First-principles data

InZr₄Se₈ [R3̄m], element: Zr by r2SCAN, with a core hole → mean Zr 3d5/2 binding energy with a core hole 180.28 eV, range of the Zr 3d5/2 binding energies over the sites 0.02 eV